* tricalcium tellurate (Ca3TeO6) (R-3, rhombohedral): r2SCAN meta-GGA ρ 4.07 g/cm^3, formation energy with respect to competing phases -75 meV/atom, atomization energy per atom 5.18 eV atom⁻¹
* CaTa2O4 (calcium tantalum oxide) (P-6m2, hexagonal): r2SCAN meta-GGA ρ 8.83 g/cm^3, atomization energy per atom 7.02 eV atom⁻¹
* CsBa7Hf8N16 (cesium barium hafnium nitride) (Amm2, orthorhombic): r2SCAN meta-GGA ρ 7.86 g/cm^3, formation energy with respect to competing phases 47 meV/atom, atomization energy per atom 5.93 eV atom⁻¹, total DOS at the Fermi energy 0.27 per eV per atom
* Cs2BaO2 (R-3m): r²SCAN+rVV10 ρ 5.30 g/cm^3, formation energy with respect to competing phases 8 meV/atom, atomization energy per atom 3.74 eV atom⁻¹
* Y5Pt3 (I4/mcm): r2SCAN meta-GGA ρ 8.80 g/cm^3, atomization energy per atom 5.75 eV atom⁻¹, total DOS at the Fermi energy 1.021 per eV per atom
* Ti8Ga2Sb3N4 (R3): DFT (PBEsol) ρ 5.96 g/cm^3, formation energy with respect to competing phases 80 meV/atom, total DOS at the Fermi energy 0.45 per eV per atom
* Sr3TaAs3O (Pnma, orthorhombic): r²SCAN+rVV10 ρ 5.15 g/cm^3, formation energy with respect to competing phases -66 meV/atom, atomization energy per atom 4.97 eV atom⁻¹
* digallium trisulfide (Ga2S3) (P63cm, hexagonal): r2SCAN meta-GGA ρ 2.75 g/cm^3, formation energy with respect to competing phases 12 meV/atom, atomization energy per atom 3.69 eV atom⁻¹ [experiment: Ga2S3 (Cc): density = 3.6 g/cm³, cohesive energy = 3.92 eV per atom (heats of formation)]
* NbIr3Au2 (P-3m1): r2SCAN meta-GGA ρ 18.74 g/cm^3, formation energy with respect to competing phases 127 meV/atom, atomization energy per atom 6.11 eV atom⁻¹, total DOS at the Fermi energy 0.28 per eV per atom
* AgZn2AlSe3S (Cm): r²SCAN+rVV10 ρ 4.94 g/cm^3, formation energy with respect to competing phases 21 meV/atom, atomization energy per atom 3.48 eV atom⁻¹
* BaLuGaTaN3 (Cmcm, orthorhombic): r2SCAN meta-GGA ρ 8.38 g/cm^3, formation energy with respect to competing phases 97 meV/atom, atomization energy per atom 5.81 eV atom⁻¹, total DOS at the Fermi energy 0.10 per eV per atom
* titanium(II) oxide (TiO) (Pm-3m, cubic): r2SCAN meta-GGA ρ 4.76 g/cm^3, atomization energy per atom 6.42 eV atom⁻¹, total DOS at the Fermi energy 0.569 per eV per atom [experiment: TiO (NaCl structure, Fm-3m): density = 4.93 g/cm³ (about 16% of lattice sites vacant); TiO (cubic, Fm-3m): cohesive energy = 6.42 eV per atom (atomization enthalpy at 298 K, thermochemical cycle)]
* intermetallic Pd2AuHg (P4/mmm, tetragonal): r2SCAN meta-GGA ρ 15.04 g/cm^3, atomization energy per atom 3.21 eV atom⁻¹, total DOS at the Fermi energy 0.228 per eV per atom
* La2Ni2Se (lanthanum nickel selenide) (Cmmm, orthorhombic): r2SCAN meta-GGA ρ 7.21 g/cm^3, formation energy with respect to competing phases 193 meV/atom, atomization energy per atom 4.81 eV atom⁻¹, total DOS at the Fermi energy 0.65 per eV per atom
* HfCu2Si2 (hafnium copper silicide) (I4/mmm, tetragonal): MS2 ρ 8.69 g/cm^3, total DOS at the Fermi energy 0.22 per eV per atom
* In3GaGe10N16 (P1, triclinic): r2SCAN meta-GGA ρ 6.06 g/cm^3, formation energy with respect to competing phases 130 meV/atom, atomization energy per atom 4.23 eV atom⁻¹
* In2Mo5O10 (C2/m), no spin: r2SCAN meta-GGA ρ 7.23 g/cm^3, atomization energy per atom 5.36 eV atom⁻¹, total DOS at the Fermi energy 0.471 per eV per atom
* Cs2Cu3Se4 (cesium copper selenide) (Fmmm, orthorhombic): r2SCAN meta-GGA ρ 4.88 g/cm^3, formation energy with respect to competing phases 104 meV/atom, atomization energy per atom 3.16 eV atom⁻¹
* Cs6RbSiAs7S15 (P1, triclinic): r²SCAN+rVV10 ρ 3.40 g/cm^3, formation energy with respect to competing phases 49 meV/atom, atomization energy per atom 3.39 eV atom⁻¹
* MnFeTi2O6 (P1): r²SCAN+U ρ 4.66 g/cm^3, formation energy with respect to competing phases 0 meV/atom
* SrHgTe2 (I4/mcm): r²SCAN+rVV10 ρ 7.35 g/cm^3, formation energy with respect to competing phases 75 meV/atom, atomization energy per atom 2.95 eV atom⁻¹
* Cs3NaW2S8 (cesium sodium tungsten sulfide) (P-3m1, trigonal): r2SCAN meta-GGA ρ 3.81 g/cm^3, formation energy with respect to competing phases 7 meV/atom, atomization energy per atom 4.21 eV atom⁻¹
* Bi12SnO20 (bismuth tin oxide) (I23, cubic): r2SCAN meta-GGA ρ 9.06 g/cm^3, formation energy with respect to competing phases 16 meV/atom, atomization energy per atom 3.98 eV atom⁻¹
* AgInSi2As4 (I-4, tetragonal): r²SCAN+rVV10 ρ 5.16 g/cm^3, formation energy with respect to competing phases 36 meV/atom, atomization energy per atom 3.58 eV atom⁻¹
* Sn5Ge3O12 (R-3, rhombohedral): r2SCAN meta-GGA ρ 5.21 g/cm^3, formation energy with respect to competing phases 34 meV/atom, atomization energy per atom 4.74 eV atom⁻¹
* diamond cubic Si (Fd-3m): r2SCAN meta-GGA ρ 2.31 g/cm^3, formation energy with respect to competing phases 0 meV/atom, atomization energy per atom 4.67 eV atom⁻¹ [experiment: density = 2.33 g/cm³ (bulk), cohesive energy = 450 kJ/mol (heat of vaporisation)]
* Sb2(TeO6)(SO4)2 (R-3, rhombohedral): r2SCAN meta-GGA ρ 4.65 g/cm^3, formation energy with respect to competing phases -38 meV/atom, atomization energy per atom 4.04 eV atom⁻¹
* LiAgZn2Si2O6(OH)2 (P1): r²SCAN+D4 ρ 4.16 g/cm^3, formation energy with respect to competing phases 80 meV/atom
* LiCaGaN2 (lithium calcium gallium nitride) (P21/c, monoclinic): r²SCAN+rVV10 ρ 4.14 g/cm^3, atomization energy per atom 4.21 eV atom⁻¹ [experiment: LiCaGaN2 (monoclinic): density = 4.042 g/cm³ (173 K, calculated from X-ray cell)]
* intermetallic CsCa3Ir (P21/c, monoclinic): r2SCAN meta-GGA ρ 3.15 g/cm^3, atomization energy per atom 2.97 eV atom⁻¹, total DOS at the Fermi energy 0.55 per eV per atom
* LiMg7B16 (lithium magnesium boride) (P6/mmm, hexagonal): r2SCAN meta-GGA ρ 2.56 g/cm^3, formation energy with respect to competing phases 28 meV/atom, atomization energy per atom 4.86 eV atom⁻¹, total DOS at the Fermi energy 0.21 per eV per atom
* intermetallic Re3MnIr4 (Pmm2, orthorhombic): r2SCAN meta-GGA ρ 20.36 g/cm^3, formation energy with respect to competing phases 72 meV/atom, atomization energy per atom 7.08 eV atom⁻¹, total DOS at the Fermi energy 0.64 per eV per atom